SCAN run on L21 Fe2VSi finished: average DOS within approximately ±0.2 eV of the Fermi level = 0.748 states/eV per atom, mean carrier speed at the Fermi energy = 1.700 10⁵ m/s, spin polarisation of the electronic states near the Fermi level = 88.46 %, maximum local spin moment = 0.690 μB
PBEsol run on MnMg3 (Pm-3m) finished: average DOS within approximately ±0.2 eV of the Fermi level = 0.742 states/eV per atom, mean carrier speed at the Fermi energy = 4.651 10⁵ m/s, spin polarisation of the electronic states near the Fermi level = -51.87 %, maximum local spin moment = 3.568 μB
PBE run on rutile TaO2 (P42/mnm) finished: average DOS within approximately ±0.2 eV of the Fermi level = 0.394 states/eV per atom
PBEsol run on Sn2AuCu2Pd (I4mm) finished: average DOS within approximately ±0.2 eV of the Fermi level = 0.292 states/eV per atom
optB88-vdW run on hexagonal tantalum disilicide finished: average DOS within approximately ±0.2 eV of the Fermi level = 0.333 states/eV per atom
PW91 run on iridium finished: average DOS within approximately ±0.2 eV of the Fermi level = 0.959 states/eV per atom, mean carrier speed at the Fermi energy = 7.690 10⁵ m/s, Voigt–Reuss–Hill shear modulus = 205.7 GPa, E_Hill = 514.0 GPa, elastic stiffness coefficient c11 = 546.5 GPa, elastic stiffness coefficient c12 = 239.3 GPa; vs experimental value: shear modulus = 220 GPa (298 K), Young's modulus = 528 GPa (fcc), C11 = 580 GPa (fcc, 298 K), C12 = 249 GPa (fcc)
PBEsol run on VMoN2 (P-3m1) finished: average DOS within approximately ±0.2 eV of the Fermi level = 0.465 states/eV per atom
RPBE run on ZnCuO2 (P3m1) finished: average DOS within approximately ±0.2 eV of the Fermi level = 0.763 states/eV per atom, mean carrier speed at the Fermi energy = 1.904 10⁵ m/s
PBEsol run on BiCuAgPd (P3m1), on the lattice of PdAgCuIn finished: average DOS within approximately ±0.2 eV of the Fermi level = 0.333 states/eV per atom, Drude plasma energy ħω_p averaged over directions = 7.113 eV, Drude plasma frequency for light polarized in the basal plane = 7.351 eV, Drude plasma frequency for light polarized along c = 6.611 eV, directionally averaged resistivity–mean free path product = 9.678 10⁻¹⁶ Ω m², ab-plane ρ × λ = 8.835 10⁻¹⁶ Ω m²
r²SCAN run on WTiCAl (R3m) finished: average DOS within approximately ±0.2 eV of the Fermi level = 0.600 states/eV per atom, mean carrier speed at the Fermi energy = 3.383 10⁵ m/s
r²SCAN run on TiHf3B4 (Cmmm), on the lattice of Hf3TiC4 finished: average DOS within approximately ±0.2 eV of the Fermi level = 0.428 states/eV per atom
r²SCAN run on Ni2AsBr (P-6m2), on the lattice of Ni2PBr finished: average DOS within approximately ±0.2 eV of the Fermi level = 0.766 states/eV per atom, mean carrier speed at the Fermi energy = 2.882 10⁵ m/s